First-principles data

[HSE] BaYbPI [R3m] (remark: 4f levels left out): calculated band gap = 2.1 eV
[GGA-PBE] gallium lutetium aluminum oxide Ga₂LuAlO₆ [R3], -2% uniaxial strain along [0001]: lattice constant a = 5.206 Å, lattice constant c = 13.31 Å, density = 6.974 g/cm³, mean distance to the nearest neighbour = 1.956 Å, shortest distance from Lu to its first shell of neighbours = 2.145 Å, longest distance from Lu to its first shell of neighbours = 2.360 Å